Calculated properties

the reaction acac* + HCOOH* → Hacac* + HCOO* on Pt(111) (Hacac: acetylacetone (enol), acac: acetylacetonate) was studied in harmonic transition-state theory on r2SCAN+rVV10//rev-vdW-DF2 (remark: the same calculation in rev-vdW-DF2 missed its lab check on barriers), where its 200 °C forward rate constant per site at unit coverages, log10(k/s⁻¹) equals 12.3, its 300 °C forward rate constant per site at unit coverages, log10(k/s⁻¹) equals 12.3, its 400 °C forward rate constant per site at unit coverages, log10(k/s⁻¹) equals 12.3 and its log10 k_b (s⁻¹ per site, unit coverages) at 300 °C equals 9.5.
the reaction MoCp(CO)2(NO)* → Mo(cyclo[CCHCHCHCH])(CO)2(NO)* + H* on Mo(321) precovered with 10.8 NH per nm² (1.67 nm² cell) was studied in harmonic transition-state theory on rev-vdW-DF2 (remark: this method missed its lab check on clean surfaces' barriers; the surface itself rearranges; an adsorbed state may be short-lived; it may split as it lands; the barrier may be far too high, as the path may not begin at the reactant's lowest pose; may be too fast, as any rise to the separated fragments isn't counted), where its log10 k_f(200 °C) in s⁻¹ equals 0.9, its log10 k_f(300 °C) in s⁻¹ equals 3.0 and its log10 k_f(400 °C) in s⁻¹ equals 4.5.
Si3H8* dissociation to SiH3SiH2* + SiH3* on Si-precovered CoSi(100) (Co/Si termination, 13.7 Si adatoms nm⁻²) (A = 1.17 nm²) was studied in harmonic transition-state theory on r2SCAN+rVV10//rev-vdW-DF2 (remark: the same calculation in rev-vdW-DF2 missed its lab check on clean surfaces' barriers; the slab's lower magnetic state isn't used), where its log10 k_f(200 °C) in s⁻¹ equals 2.6, its log10 k_f(300 °C) in s⁻¹ equals 4.3, its log10 k_f(400 °C) in s⁻¹ equals 5.5, its log10 k_b (s⁻¹ per site, unit coverages) at 300 °C equals -6.8 and its log10 of the probability of reaction per surface impingement from the gas at 300 °C equals -7.7.
Within harmonic transition-state theory on optB88-vdW//rev-vdW-DF2, the reaction Ir(CH2CHCH2)3* → Ir(CH2CHCH2)2(CH2CCH2)* + H* on Ir(211) precovered with 2.2 CH2CHCH2 per nm² (1.82 nm² cell) (remark: the same calculation in rev-vdW-DF2 missed its lab check on clean surfaces' barriers; may be too fast, as any rise to the separated fragments isn't counted) is found to have a log10 k_f(200 °C) in s⁻¹ of 6.1, a log10 k_f(300 °C) in s⁻¹ of 7.3, a log10 k_f(400 °C) in s⁻¹ of 8.1 and a log10 of the reactive sticking probability at 300 °C, assuming no blocking by the layer of 0.0.
Within harmonic transition-state theory on r2SCAN+rVV10//rev-vdW-DF2, the reaction CH3NC(CH2)N* → CH3NC(CH)N* + H* on Al/Cu-terminated θ-CuAl2(101) (remark: the same calculation in rev-vdW-DF2 missed its lab check on barriers) is found to have a log10 k_f(200 °C) in s⁻¹ of 4.4, a log10 k_f(300 °C) in s⁻¹ of 6.0, a log10 k_f(400 °C) in s⁻¹ of 7.1 and a log10 k_b (s⁻¹ per site, unit coverages) at 300 °C of 2.6.
*AlHI → *AlI + *H on Ni2Al3(10-11) (Al-terminated) was studied in harmonic transition-state theory on optB88-vdW//rev-vdW-DF2 (remark: the same calculation in rev-vdW-DF2 missed its lab check on barriers), where its log10 k_f(200 °C) in s⁻¹ equals 10.0, its log10 k_f(300 °C) in s⁻¹ equals 10.5, its log10 k_f(400 °C) in s⁻¹ equals 10.9 and its log10 k_b (s⁻¹ per site, unit coverages) at 300 °C equals 8.3.
*H2O → *OH + *H on PF3*-precovered Ru(0001), 2.9 PF3* nm⁻² (A = 1.02 nm²) was studied in harmonic transition-state theory on rev-vdW-DF2 (remark: this method missed its lab check on clean surfaces' barriers), where its log10 k_f(200 °C) in s⁻¹ equals 4.6, its log10 k_f(300 °C) in s⁻¹ equals 5.9, its log10 k_f(400 °C) in s⁻¹ equals 6.9 and its log10 k_b (s⁻¹ per site, unit coverages) at 300 °C equals 2.5.
Within harmonic transition-state theory on rev-vdW-DF2, the reaction AlH3(N(CH3)3)* → AlH3* + N(CH3)3* on Al/Sc-terminated Al3Sc(111) precovered with 5.2 I per nm² (A = 1.16 nm²) (remark: this method missed its lab check on clean surfaces' barriers; the layer rearranges into a higher form than its reference, and a lower one may exist; no saddle was found on the path; may be too fast, as any rise to the separated fragments isn't counted) is found to have a log10 k_f(200 °C) in s⁻¹ of 2.2, a log10 k_f(300 °C) in s⁻¹ of 4.4 and a log10 k_f(400 °C) in s⁻¹ of 6.0.
the reaction of adsorbed Rh(CH2CHCH2)(CO)2 with adsorbed O to give adsorbed Rh(CO)2 and adsorbed CH2CH(CH2)O on Rh(211) pre-covered with 7.5 O atoms per nm² (A = 1.07 nm²) was studied in harmonic transition-state theory on r2SCAN+rVV10//rev-vdW-DF2 (remark: the same calculation in rev-vdW-DF2 missed its lab check on clean surfaces' barriers; the layer rearranges into a higher form than its reference, and a lower one may exist; the barrier may be too low, as DFT didn't follow the whole path; DFT didn't follow the whole path; the slab's lower magnetic state isn't used; may be too fast, as any rise to the separated fragments isn't counted), where its 200 °C forward rate constant per site at unit coverages, log10(k/s⁻¹) equals -6.1, its 300 °C forward rate constant per site at unit coverages, log10(k/s⁻¹) equals -2.9 and its 400 °C forward rate constant per site at unit coverages, log10(k/s⁻¹) equals -0.7.
Within harmonic transition-state theory on optB88-vdW//rev-vdW-DF2, the reaction SiCl4* → SiCl3* + Cl* on Si-terminated C54-TiSi2(111) precovered with 3.7 CH3CH(CH3)O per nm² (1.36 nm² cell) (remark: the same calculation in rev-vdW-DF2 missed its lab check on clean surfaces' barriers; the surface itself rearranges; the barrier may be too low, as DFT didn't follow the whole path; may be too fast, as any rise to the separated fragments isn't counted) is found to have a log10 k_f(200 °C) in s⁻¹ of 4.8, a log10 k_f(300 °C) in s⁻¹ of 6.3, a log10 k_f(400 °C) in s⁻¹ of 7.4 and a log10 of the reactive sticking probability at 300 °C, assuming no blocking by the layer of -3.8.
the surface reaction SiHCl3* → SiHCl2* + Cl* on CsCl-type RuSi (110), Ru/Si-terminated, carrying 14.4 Si per nm² beforehand (A = 0.97 nm²) was studied in harmonic transition-state theory on optB88-vdW//rev-vdW-DF2 (remark: the same calculation in rev-vdW-DF2 missed its lab check on clean surfaces' barriers; the surface itself rearranges), where its log10 k_f(200 °C) in s⁻¹ equals 4.7, its log10 k_f(300 °C) in s⁻¹ equals 6.0, its log10 k_f(400 °C) in s⁻¹ equals 7.0, its log10 k_b (s⁻¹ per site, unit coverages) at 300 °C equals 0.2 and its log10 of the probability of reaction per surface impingement from the gas at 300 °C equals -5.7.
Within harmonic transition-state theory on rev-vdW-DF2, the Langmuir–Hinshelwood reaction between MoF5* and H* giving MoF4* and HF* on Mo/N-terminated beta-Mo2N(001) (remark: this method missed its lab check on barriers; the path's real top is probably higher; only an estimate, as no saddle converged) is found to have a 200 °C forward rate constant per site at unit coverages, log10(k/s⁻¹) of -4.0, a 300 °C forward rate constant per site at unit coverages, log10(k/s⁻¹) of -0.9 and a 400 °C forward rate constant per site at unit coverages, log10(k/s⁻¹) of 1.3.